At the r²SCAN+rVV10 level, Hf$_{0.5}$Zr$_{0.5}$O$_{2}$ (polar orthorhombic, No. 29) doped with Sr and Ta on 3.12% and 6.25% of the cation sites respectively (zero stress, single Zr$_{15}$Hf$_{14}$Ta$_{2}$SrO$_{64}$ SQS, homogeneous polarization switching via Pbcm, O ions crossing the cation planes) shows a mean travel of the anions relative to the cations of 0.693 Å and an effective charge of an anion over its travel of -2.03 e.
According to r²SCAN+rVV10, polar orthorhombic (Pca21) ZrO2 with Ba on 3.12% of the cation sites and Nb on 6.25% of the cation sites (stress-free, one quasi-random Zr29Nb2BaO64 cell, uniform polarization reversal through the tetragonal structure) has a mean travel of the anions relative to the cations of 0.581 Å and an effective charge of an anion over its travel of -1.97 e.
According to r²SCAN+rVV10, wurtzite ZnO with Ge on 4.17% of the cation sites and compensating vacancies on 4.17% of the cation sites (stress-free, one quasi-random Zn44Ge2O48 cell, uniform polarization reversal through the layered hexagonal structure) has a mean travel of the anions relative to the cations of 1.240 Å and an effective charge of an anion over its travel of -1.99 e.
At the r²SCAN+rVV10 level, polar orthorhombic ZrO$_{2}$ with Ce substituting for 12.5% of the cations (ε = -2% (biaxial), (001) film, Zr$_{28}$Ce$_{4}$O$_{64}$ SQS supercell, uniform P reversal, spacer and polar layers trading places) shows a mean travel of the anions relative to the cations of 0.553 Å and an effective charge of an anion over its travel of -2.03 e.
According to r²SCAN+rVV10, polar orthorhombic (Pca21) HfO2 with Y on 6.25% of the cation sites and compensating vacancies on 1.56% of the O sites ((001) film at +1% biaxial strain, one quasi-random Hf30Y2O63 cell, uniform polarization reversal with oxygen crossing the cation planes, through Pbcm) has a mean travel of the anions relative to the cations of 0.714 Å and an effective charge of an anion over its travel of -2.06 e.
At the r²SCAN+rVV10 level, wurtzite GaN with 12.5% Sr and 12.5% Ge on the cation sublattice (fully relaxed, one Ga$_{36}$Sr$_{6}$Ge$_{6}$N$_{48}$ SQS, uniform switching through the layered hexagonal (P6_3/mmc) structure) shows a mean travel of the anions relative to the cations of 1.289 Å and an effective charge of an anion over its travel of -2.99 e.
According to r²SCAN+rVV10, wurtzite ZnO containing 25 at.% calcium relative to total cations (+3% biaxially strained (0001) film, disorder represented by a single Zn$_{36}$Ca$_{12}$O$_{48}$ SQS, concerted polarization flip through the flat-layered hexagonal structure) has a mean travel of the anions relative to the cations of 0.813 Å and an effective charge of an anion over its travel of -2.14 e.
According to r²SCAN+rVV10, HfO$_{2}$ (polar orthorhombic, No. 29) doped with Sc and Mo on 12.5% and 6.25% of the cation sites respectively (at zero stress, one Hf$_{26}$Sc$_{4}$Mo$_{2}$O$_{64}$ SQS realization, spatially uniform switching, roles of polar and spacer layers exchanged) has a mean travel of the anions relative to the cations of 0.525 Å and an effective charge of an anion over its travel of -1.94 e.
At the r²SCAN+rVV10 level, polar orthorhombic (Pca21) ZrO2 with Er on 6.25% of the cation sites and compensating vacancies on 1.56% of the O sites ((001) film at -2% biaxial strain, one quasi-random Zr30Er2O63 cell, uniform polarization reversal through the tetragonal structure) shows a mean travel of the anions relative to the cations of 0.558 Å and an effective charge of an anion over its travel of -2.05 e.
At the r²SCAN+rVV10 level, polar orthorhombic (Pca21) ZrO2 with Pr on 6.25% of the cation sites and compensating vacancies on 1.56% of the O sites (stress-free, one quasi-random Zr30Pr2O63 cell, uniform polarization reversal with oxygen crossing the cation planes, through Pbcm) shows a mean travel of the anions relative to the cations of 0.708 Å and an effective charge of an anion over its travel of -2.02 e.
According to r²SCAN+rVV10, Gd-doped polar orthorhombic HfO$_{2}$ (Pca2₁) with Gd on 6.25% of cation sites and charge-compensating vacancies on 1.56% of O sites (uniform cation-plane-crossing switching path through Pbcm (oxygen crosses), (111) film, ε$_{biax}$ = +2%, one quasirandom Hf$_{30}$Gd$_{2}$O$_{63}$ cell) has a mean travel of the anions relative to the cations of 0.751 Å and an effective charge of an anion over its travel of -2.04 e.
According to r²SCAN+rVV10, polar orthorhombic (Pca21) Hf0.5Zr0.5O2 with Mg on 3.12% of the cation sites and W on 3.12% of the cation sites (stress-free, one quasi-random Hf15Zr15MgWO64 cell, uniform polarization reversal with the polar and spacer layers swapping roles) has a mean travel of the anions relative to the cations of 0.561 Å and an effective charge of an anion over its travel of -1.97 e.